Simulation summary

Within scalar-relativistic ωB97M-V, an isolated system of one neutral copper atom and one neutral platinum atom (ΔE = E_pair − ΣE_atom, lowest electronic state identified) (remark: not checked against measurements; lacks spin-orbit coupling, which matters here) is found to have an interaction energy at a separation of 1.6 Å of 7.754 eV, an interaction energy at a separation of 1.8 Å of 1.141 eV, an interaction energy at a separation of 2 Å of -1.394 eV and an interaction energy at a separation of 2.2 Å of -2.218 eV.
an isolated system of one neutral zinc atom and one neutral lead atom (ΔE = E_pair − ΣE_atom, lowest electronic state identified) was studied in scalar-relativistic CCSD(T) (remark: not checked against measurements; lacks spin-orbit coupling, which matters here), where its interaction energy at a separation of 1.1 Å equals 131.9 eV, its interaction energy at a separation of 1.2 Å equals 83.45 eV, its interaction energy at a separation of 1.3 Å equals 53.31 eV, its interaction energy at a separation of 1.4 Å equals 34.31 eV, its interaction energy at a separation of 1.5 Å equals 22.16 eV and its interaction energy at a separation of 1.6 Å equals 14.29 eV.
Within scalar-relativistic Hartree-Fock, an isolated pair of neutral F and Hg atoms (lowest electronic state found, relative to the separate atoms) (remark: not checked against measurements) is found to have an interaction energy at a separation of 2 Å of -0.364 eV.
Within scalar-relativistic LDA, an isolated system of one neutral selenium atom and one neutral platinum atom (ΔE = E_pair − ΣE_atom, lowest electronic state identified) (remark: not checked against measurements) is found to have an interaction energy at a separation of 0.8 Å of 548.5 eV, an interaction energy at a separation of 0.9 Å of 336.5 eV and an interaction energy at a separation of 1 Å of 207.8 eV.
an isolated system of one neutral lithium atom and one neutral tantalum atom (ΔE = E_pair − ΣE_atom, lowest electronic state identified) was studied in scalar-relativistic LDA (remark: not checked against measurements), where its interaction energy at a separation of 0.125 Å equals 9206.1 eV, its interaction energy at a separation of 0.15 Å equals 6572.9 eV, its interaction energy at a separation of 0.2 Å equals 3634.8 eV, its interaction energy at a separation of 0.25 Å equals 2198.6 eV, its interaction energy at a separation of 0.3 Å equals 1429.7 eV and its interaction energy at a separation of 0.35 Å equals 975.8 eV.
Within scalar-relativistic LDA, an isolated system of one neutral potassium atom and one neutral zinc atom (ΔE = E_pair − ΣE_atom, lowest electronic state identified) (remark: not checked against measurements) is found to have an interaction energy at a separation of 3 Å of -0.100 eV and an interaction energy at a separation of 3.25 Å of -0.188 eV.
Within scalar-relativistic Hartree-Fock, an isolated system of one neutral argon atom and one neutral rubidium atom (ΔE = E_pair − ΣE_atom, lowest electronic state identified) (remark: not checked against measurements) is found to have an interaction energy at a separation of 0.5 Å of 1274.1 eV, an interaction energy at a separation of 0.6 Å of 734.0 eV, an interaction energy at a separation of 0.7 Å of 464.6 eV, an interaction energy at a separation of 0.8 Å of 311.0 eV, an interaction energy at a separation of 0.9 Å of 212.4 eV and an interaction energy at a separation of 1 Å of 145.2 eV.
an isolated system of one neutral ruthenium atom and one neutral tellurium atom (ΔE = E_pair − ΣE_atom, lowest electronic state identified) was studied in scalar-relativistic CCSD(T) (remark: not checked against measurements), where its interaction energy at a separation of 1 Å equals 262.4 eV, its interaction energy at a separation of 1.1 Å equals 171.7 eV, its interaction energy at a separation of 1.2 Å equals 111.6 eV, its interaction energy at a separation of 1.3 Å equals 72.35 eV, its interaction energy at a separation of 1.4 Å equals 45.90 eV and its interaction energy at a separation of 1.5 Å equals 28.28 eV.
an isolated system of one neutral sodium atom and one neutral krypton atom (ΔE = E_pair − ΣE_atom, lowest electronic state identified) was studied in scalar-relativistic r2SCAN (remark: not checked against measurements), where its interaction energy at a separation of 1.1 Å equals 53.65 eV, its interaction energy at a separation of 1.2 Å equals 38.66 eV, its interaction energy at a separation of 1.3 Å equals 27.96 eV, its interaction energy at a separation of 1.4 Å equals 20.08 eV, its interaction energy at a separation of 1.5 Å equals 14.29 eV and its interaction energy at a separation of 1.6 Å equals 10.08 eV.
an isolated pair of neutral Ti and Hf atoms (lowest electronic state found, relative to the separate atoms) was studied in scalar-relativistic Hartree-Fock (remark: not checked against measurements; lacks spin-orbit coupling, which matters here), where its interaction energy at a separation of 1 Å equals 137.7 eV, its interaction energy at a separation of 1.1 Å equals 88.42 eV, its interaction energy at a separation of 1.2 Å equals 57.65 eV, its interaction energy at a separation of 1.3 Å equals 37.71 eV, its interaction energy at a separation of 1.4 Å equals 24.88 eV and its interaction energy at a separation of 1.5 Å equals 16.50 eV.
Within scalar-relativistic MP2, an isolated system of one neutral argon atom and one neutral gallium atom (ΔE = E_pair − ΣE_atom, lowest electronic state identified) (remark: not checked against measurements) is found to have an interaction energy at a separation of 0.8 Å of 207.4 eV, an interaction energy at a separation of 0.9 Å of 135.4 eV, an interaction energy at a separation of 1 Å of 90.96 eV, an interaction energy at a separation of 1.1 Å of 61.57 eV, an interaction energy at a separation of 1.2 Å of 41.66 eV and an interaction energy at a separation of 1.3 Å of 28.23 eV.
Within scalar-relativistic CCSD(T), an isolated pair of neutral C and Xe atoms (lowest electronic state found, relative to the separate atoms) (remark: not checked against measurements) is found to have an interaction energy at a separation of 0.15 Å of 10575.4 eV, an interaction energy at a separation of 0.2 Å of 6131.0 eV, an interaction energy at a separation of 0.25 Å of 3803.3 eV, an interaction energy at a separation of 0.3 Å of 2508.6 eV, an interaction energy at a separation of 0.35 Å of 1751.7 eV and an interaction energy at a separation of 0.4 Å of 1274.0 eV.
an isolated system of one neutral beryllium atom and one neutral niobium atom (ΔE = E_pair − ΣE_atom, lowest electronic state identified) was studied in scalar-relativistic ωB97M-V (remark: not checked against measurements), where its interaction energy at a separation of 0.1 Å equals 11191.3 eV, its interaction energy at a separation of 0.125 Å equals 7714.5 eV, its interaction energy at a separation of 0.15 Å equals 5573.8 eV, its interaction energy at a separation of 0.2 Å equals 3246.2 eV, its interaction energy at a separation of 0.25 Å equals 2107.6 eV and its interaction energy at a separation of 0.3 Å equals 1445.9 eV.
an isolated system of one neutral cobalt atom and one neutral lead atom (ΔE = E_pair − ΣE_atom, lowest electronic state identified) was studied in scalar-relativistic LDA (remark: not checked against measurements), where its interaction energy at a separation of 0.35 Å equals 7843.5 eV, its interaction energy at a separation of 0.4 Å equals 5358.1 eV, its interaction energy at a separation of 0.45 Å equals 3788.1 eV, its interaction energy at a separation of 0.5 Å equals 2735.0 eV, its interaction energy at a separation of 0.6 Å equals 1455.1 eV and its interaction energy at a separation of 0.7 Å equals 808.7 eV.
an isolated system of one neutral yttrium atom and one neutral tellurium atom (ΔE = E_pair − ΣE_atom, lowest electronic state identified) was studied in scalar-relativistic r2SCAN (remark: not checked against measurements), where its interaction energy at a separation of 0.35 Å equals 8064.4 eV, its interaction energy at a separation of 0.4 Å equals 5540.5 eV, its interaction energy at a separation of 0.45 Å equals 3949.8 eV, its interaction energy at a separation of 0.5 Å equals 2922.8 eV, its interaction energy at a separation of 0.6 Å equals 1698.8 eV and its interaction energy at a separation of 0.7 Å equals 1009.8 eV.
Within scalar-relativistic LDA, an isolated system of one neutral arsenic atom and one neutral yttrium atom (ΔE = E_pair − ΣE_atom, lowest electronic state identified) (remark: not checked against measurements) is found to have an interaction energy at a separation of 0.3 Å of 8202.2 eV, an interaction energy at a separation of 0.35 Å of 5539.1 eV, an interaction energy at a separation of 0.4 Å of 3834.5 eV, an interaction energy at a separation of 0.45 Å of 2741.0 eV, an interaction energy at a separation of 0.5 Å of 2029.6 eV and an interaction energy at a separation of 0.6 Å of 1103.8 eV.